First-principles data

A neutral In vacancy (site 1 of 2) in In2GaAlN4 in I-4 (32-atom cell) was studied in DFT (PBE), where its net spin magnetisation per cell equals 1 μB and its max. atomic spin moment m_s equals 0.270 μB.

Within DFT (PBEsol), V(O)^{0} in Ti2BaAs2O in P4/mmm (24-site supercell, all Δμ = 0 relative to the elemental phases) is found to have a formation energy E_f of 5.7 eV.

Within DFT (PBEsol), ordered Na0.5Li0.5BiO3 in R32 (remark: doubtful: the cell and its end members may not have kept one structure) is found to have a mixing energy relative to LiBiO3 and NaBiO3 in the R-3c structure of 21.99 meV atom⁻¹.

Within DFT (r2SCAN), FeB-type ZrSi (0 0 1) (10.6 Å thin film) is found to have a density of electronic states g(E) within roughly 0.2 eV on either side of the Fermi level of 0.634 states/eV per atom.

Within DFT (PBEsol), Mn5HfAs4 in Cm is found to have a ΔE_f of -0.3 eV per atom.

Within DFT (LDA), a sheet of HfTe2 in P63mc (1 layer) is found to have a work function Φ of 5.0 eV.

SnGe2SeTe2 (11-20) in P3m1 (4.2 Å thin film) was studied in rSCAN (remark: doubtful: it includes the strain energy of another functional's geometry), where its surface energy equals 0.2 J/m^2.

Al3In in Pm-3m was studied in DFT (r2SCAN), where its ΔE_f equals 0.2 eV per atom.